{"compound": "thermal ALD of Ru on Ru(10-15) using Ru(chd)(CO)3 and H2O", "system": "doses: 10 Pa for 2 s then 100 Pa for 10 s, with 5 s purges, chd: 1,3-cyclohexadiene", "method": "a mean-field microkinetic model on RPBE//rev-vdW-DF2 (worse than guessing on published processes)", "remark": "this model missed its lab check; every site acts as a step edge in the model; the precursor already loosens a ligand as it lands; the model has no sink for the precursor's carbon, so any that stays limits growth; near this end, growth that counts as self-limited may still rise with the dose", "lowest temperature of the ALD window (scanned from 50 to 400 °C) [°C]": 275}
{"compound": "thermal ALD of RhSi on Si-terminated MnP-type RhSi(011) (axes b < a < c) from Rh(C2H4)2Cp, then SiH4, then H2", "system": "doses: 10 Pa for 2 s then 100 Pa for 10 s then 100 Pa for 10 s, with 5 s purges", "method": "a mean-field microkinetic model on r2SCAN+rVV10//rev-vdW-DF2 (worse than guessing on published processes)", "remark": "this model missed its lab check; the model has no sink for the precursor's carbon, so any that stays limits growth; the window has gaps; near this end, the deposit may be partly another silicide or the metal", "lowest temperature of the ALD window (scanned from 50 to 400 °C) [°C]": 325}
{"compound": "thermal ALD of rhodium on Rh(111) with Rh(N,N'-dimethylacetamidinate)(CO)2 followed by O2", "system": "doses: 10 Pa for 2 s then 100 Pa for 10 s, with 5 s purges, Me-amd: N,N'-dimethylacetamidinate", "method": "a mean-field microkinetic model on RPBE//rev-vdW-DF2 (worse than guessing on published processes)", "remark": "this model missed its lab check; the model has no sink for the precursor's carbon, so any that stays limits growth; near this end, growth that counts as self-limited may still rise with the dose", "lowest temperature of the ALD window (scanned from 50 to 400 °C) [°C]": 275}
{"compound": "thermal ALD of iridium on the Ir(211) surface from sequential doses of (methylcyclopentadienyl)(1,3-cyclohexadiene)iridium(I) and O3", "system": "doses: 10 Pa for 2 s then 100 Pa for 10 s, with 5 s purges, chd: 1,3-cyclohexadiene", "method": "a mean-field microkinetic model on rev-vdW-DF2 (worse than guessing on published processes)", "remark": "this model missed its lab check; every site acts as a step edge in the model; the precursor already loosens a ligand as it lands; the model has no sink for the precursor's carbon, so any that stays limits growth; crowding rests on a rough rule; saturation is unsure, as dense layers rebuild the surface; rests on which adsorbates are assumed to crowd each other; the precursor may go on decomposing, so the real window may end far lower; the film may be impure; by-products leave only because the model's crowding weakens their binding; the window has gaps; near this end, the outcome rests on a by-product's vapour pressure, which is very unsure; near this end, growth that counts as self-limited may still rise with the dose; near this end, a gap in growth may be false, as a full layer can jam in the model", "lowest temperature of the ALD window (scanned from 50 to 400 °C) [°C]": 325}
{"compound": "thermal NiCp(NO)/N2O ALD of Ni on Ni(111)", "system": "doses: 10 Pa for 2 s then 100 Pa for 10 s, with 5 s purges", "method": "a mean-field microkinetic model on optB88-vdW//rev-vdW-DF2 (worse than guessing on published processes)", "remark": "this model missed its lab check; the model has no sink for the precursor's carbon, so any that stays limits growth; near this end, the cycles swing, perhaps falsely, and their mean is taken", "lowest temperature of the ALD window (scanned from 50 to 400 °C) [°C]": 325}